Computed values

crystal & system & method & remark & result \\
\hline
O_i near the a-ZrO2/a-Al2O3 interface & distance to interface 2 = 3.2 Å, in a-ZrO2, CN(O) = 2 at q = +2, CN(Zr) = 3 at q = -2 & HSE06 hybrid DFT & one site in one model; a metastable level; the defect moves or rebonds away from this site; its depth differs with its charge; this method missed its lab check & transition level above valence band of amorphous Al2O3 (-1/-2) 1.20 eV; transition level below conduction band of amorphous Al2O3 (-1/-2) 4.24 eV \\
O vacancy whose neighbors include 2 N in place of 2 O, near the interface of a-Al2O3 on a-SiO2 & 0.6 Å deep in a-Al2O3, measured from interface 1 & HISS & one site in one model; the glass itself may hold the carrier; includes a wider rearrangement of the stack; the same calculation in HSE06 missed its lab check & transition level above valence band of amorphous Al2O3 (-1/-2) 6.10 eV \\
an N vacancy near the interface of amorphous Al2O3 on amorphous Si3N4 & 5.2 Å into the amorphous Si3N4 from interface 2, at a site bonded to 3 Si & HSE06 hybrid DFT & one site in one model; a metastable level; this method missed its lab check & transition level above valence band of amorphous Al2O3 (+1/0) 4.62 eV; transition level below conduction band of amorphous Al2O3 (+1/0) 0.82 eV; transition level above valence band of amorphous Si3N4 (0/-1) 2.15 eV; transition level below conduction band of amorphous Si3N4 (0/-1) 2.30 eV; transition level above valence band of amorphous Al2O3 (0/-1) 4.27 eV; transition level below conduction band of amorphous Al2O3 (0/-1) 1.17 eV \\
interstitial H near the amorphous Al2O3/β-Ga2O3(-201) interface & 0.2 Å into the β-Ga2O3 from interface 1, bonded to 1 O at charge +1, bonded to 3 Al at charge -1 & HSE06 hybrid DFT & one site in one model; one charge is only metastable; its depth differs with its charge; this method missed its lab check & transition level above valence band of amorphous Al2O3 (+1/-1) 3.78 eV; transition level below conduction band of amorphous Al2O3 (+1/-1) 1.66 eV \\